Simulation summary

Formula	Case	Method	Remark	Initial-state In 1s binding-energy shift (relative to its element's mean in the defect-free film) [eV]	Initial-state In 1s binding-energy shift (relative to the same atom without the defect) [eV]
low-density amorphous InGaZnO4 (5.24 g/cm³)	In atom (bonded to 6 O; 3.83 Å from the defect) at an O vacancy holding two H (charge 0; as two H on metals; the missing O was bonded to 2 Ga and 1 Zn; nearest metals Ga at 1.9 Å, Zn at 2.1 Å, Ga at 2.2 Å, In at 3.4 Å and Ga at 3.7 Å)	r²SCAN	not checked against measurements; a learned potential made the glass; with the core hole its sign may differ	-0.05	0.02